Calculated properties

YNbGa (P4/nmm) by r2SCAN -> ΔE_f -0.48 eV atom⁻¹
Ti3AuN (Cmcm) by r2SCAN -> product of resistivity and electron mean free path along the least favourable axis 29.9 ×10⁻¹⁶ Ω m²
KPu4Br8 (R-3m) by r²SCAN+rVV10 -> hull distance 26 meV per atom, cohesive energy 3.87 eV atom⁻¹, density 6.31 g/cm³, energy of formation including the spin-orbit interaction -1.687 eV atom⁻¹
Mn2Rh5InB2 (P4/mbm) by r2SCAN -> shortest Rh–B bond length 2.12 Å, shortest Mn–B bond length 2.67 Å, shortest Rh–In bond length 2.67 Å
ScTiP (P4/nmm) by r2SCAN -> wavelength at the reflectance minimum 440 nm, reflectance at the dip minimum 40 %
alpha-PtO2 (P-3m1) by r²SCAN+rVV10 shifted to the HSE06 gap -> n(0) 2.69, clamped-ion dielectric permittivity ε(∞) 7.22, real part of the complex refractive index at 589 nm 2.84, static electronic birefringence 0.652, Δn(589 nm) 0.743, Abbe number (ν_d) 14
orthorhombic Ti5Si2P2 (Cmce) by r2SCAN -> Si–Si nearest-neighbor distance 2.39 Å, shortest Ti–P bond length 2.51 Å
monoclinic Ba2ScAlO5 (Cm) by r2SCAN -> hull distance 71 meV per atom, cohesive energy 6.16 eV atom⁻¹, density 5.05 g/cm³